Compound & Symmetry & Case & Functional & Length of the most stretched Ga–As bond at 12.5% tensile strain [Å] & Length of the most stretched Ga–As bond at 15% tensile strain [Å] & Length of the most stretched Ga–As bond at 16.2% tensile strain [Å] & Length of the most stretched Ga–As bond at 17.5% tensile strain [Å] \\
\hline
gallium monoarsenide & F-43m & ordered alloy with antimony at a site fraction x = 1/4 on the arsenic sublattice, neutral Ga4As3Sb cell of symmetry P-43m, in tension along [111], other stresses relaxed & r2SCAN & 2.769 & 2.876 & 2.938 & 3.005 \\